Computed values

Co3Ir2O7 (Pmn2_1, no. 31) by r2SCAN+U → volume 10.2 Å³ per atom
CuF7SrZn (C2/c, no. 15) by r2SCAN → volume 12.1 Å³ per atom
Ag5B2F12 (P-1, no. 2) by r2SCAN → energy to give off F2 3.50 eV per molecule, mass that the first step gives off as F2 2.4 %
CoZnPF (I4/mmm) by r2SCAN+rVV10 (remark: the magnetic order is undecided) → magnetic moment 0.01 μB per atom
ordered In0.5Ga0.5Sb2 (R3m, no. 160) by r2SCAN+rVV10 → density 5.95 g/cm³, energy above competing phases 80 meV/atom, cohesive energy 2.87 eV/atom
BiLaO4Zn (Pna2_1, no. 33) by the learned potential PET-MAD, at its own relaxed structure and not DFT's → volume in a learned potential, at its own relaxed structure 14.85 Å³ per atom, formation energy in a learned potential, at its own relaxed structures -2.215 eV per atom, energy above rivals in a learned potential, at its own relaxed structures 77 meV per atom
Cu2O4Ti (P-1, no. 2) by r2SCAN → density 5.26 g/cm³, energy above competing phases 93 meV/atom, cohesive energy 5.18 eV/atom
O6Rh2W (P4_2/mnm, no. 136) by HSE06 → computed least direct gap 1.32 eV, computed band gap with spin-orbit coupling 1.19 eV
Cr3Mn2 (P-42_1m, no. 113) by r2SCAN+DMFT at 600 K with a fixed double counting, paramagnetic → paramagnet's gap by DMFT 0.0 eV, largest instantaneous local moment along one axis by DMFT 2.52 μB, paramagnet's largest lasting local moment along one axis by DMFT 1.36 μB
SrCuIn5 (Cmcm), no spin by r2SCAN → volume 25.6 Å³ per atom
ZnSn2Sb2 (C2/m) by r2SCAN+rVV10 → density 5.67 g/cm³, cohesive energy 2.84 eV/atom, states at Fermi level 0.06 per eV per atom
In2O4Zn3 (I-4m2, no. 119) by r2SCAN → density 5.80 g/cm³, energy above competing phases 98 meV/atom, cohesive energy 3.62 eV/atom, states at Fermi level 0.09 per eV per atom
Sc2Ag3Ge3 (Amm2) by r2SCAN → magnetic moment 0.00 μB per atom
Al2Co (P2_1/c, no. 14) by r2SCAN → bulk modulus 152 GPa
MnO4V (P2_1, no. 4) by r2SCAN+U → density 4.48 g/cm³, energy above competing phases 29 meV/atom
Si2CO6 (Imma) by r2SCAN → density 2.44 g/cm³, energy above competing phases 17 meV/atom, cohesive energy 6.23 eV/atom
GdY3RuI5 (P1) by r2SCAN (remark: the magnetic order is undecided) → largest atomic moment 7.02 μB, magnetisation 0.26 T, size of the spin polarisation at Fermi level 19 %, lead of parallel spins over the best other order 1 meV per magnetic atom
YScO2(O2) (P21/c) by r2SCAN → density 4.68 g/cm³, energy above competing phases 68 meV/atom, cohesive energy 6.41 eV/atom
O6Sn2V (Pnma, no. 62) by r2SCAN+U+rVV10 (remark: the magnetic order is undecided) → magnetic moment 0.11 μB per atom
ScZn2Ga (P3m1) by r2SCAN → density 6.05 g/cm³, energy above competing phases 32 meV/atom, cohesive energy 2.89 eV/atom, states at Fermi level 0.22 per eV per atom
Ba5TbTe3 (P4/nmm, no. 129) by r2SCAN (remark: 4f moments left out; the magnetic order is undecided) → magnetic moment 0.08 μB per atom
ZrNbWN5 (Cmc21) by r2SCAN → density 6.93 g/cm³, cohesive energy 6.57 eV/atom
C2Mg (P4_2/mnm, no. 136) by diffusion Monte Carlo on cohesion (with LDA's fixed nodes) → cohesive energy by diffusion Monte Carlo 5.30 eV per atom
HgNiO3 (R-3, no. 148) by r2SCAN → magnetic moment 0.00 μB per atom
BiMg3O5 (P-1, no. 2) by r2SCAN+rVV10 → density 6.02 g/cm³, energy above competing phases 30 meV/atom, cohesive energy 4.85 eV/atom
Zn2Ti3O8 (P3), (2-1-11) surface by r2SCAN → surface energy 0.94 J/m²
Ni3Te5Ti (P-1, no. 2) by r2SCAN+rVV10 → volume 22.0 Å³ per atom
Au3SbSe4 (C2/c, no. 15), non-spin-polarized by r2SCAN+rVV10 → volume 24.4 Å³ per atom
BeF4O3Te2 (Pmn2_1, no. 31), scheme: MBD-FI, parts: layers by HSE06 without dispersion (on r2SCAN+D3's structures) → exfoliation energy in HSE06 without a dispersion term 42.6 meV/Å²
FeAuTe2 (I-42d) by r2SCAN+rVV10 (remark: the magnetic order is undecided) → magnetic moment 0.00 μB per atom
CaN14Si10 (P3m1, no. 156), (11-20) surface plane by r2SCAN → ionization energy 5.74 eV
GeIn3Pd4 (Im-3m, no. 229) by r2SCAN → computed band gap 0.00 eV